crystal & space group & case & functional & cell volume per atom [Å3/atom] \\
\hline
Au$_3$AgZn$_4$ & No. 166 & at 20 GPa & r²SCAN+SOC & 14 \\
La2Cu2GeSn & P-6m2 & - & DFT (r2SCAN) & 24 \\
CaAuNiGe$_2$ & No. 119 & - & r²SCAN+rVV10 & 18 \\
KIrS2 & P-3m1 & - & AM05 & 20 \\